Hf2ZrGe3 (110) [Pnma, orthorhombic] was studied in r²SCAN, where its work function equals 4.4 eV.
Within RPBE, the (103) surface of NiIn3 [I4/mmm] (no spin) is found to have a work function of 3.8 eV.
Cs2Ba (0001) [P6_3/mmc, hexagonal] was studied in r2SCAN+rVV10, where its work function equals 2.2 eV.
Within r²SCAN, the (110) surface of Ta3Re2 [I4/mmm] is found to have a work function of 4.7 eV.